Computed values

Within MACE-MPA-0 (machine-learned potential), IrCo<sub>2</sub>NiSi<sub>4</sub> (iridium cobalt nickel silicide) in Pm (remark: doubtful: it relaxed to a cell whose proportions differ from the given one's by over 8%; without LO-TO splitting) is found to have an ω<sub>max</sub>(Γ) of 409 cm-1.
Within GW (G0W0 from PBE), InAl<sub>2</sub>As<sub>3</sub> (indium aluminum arsenide) in P3m1 (uniaxial [0001] strain of +1.6%) is found to have a calculated minimum direct band gap of 1.182 eV.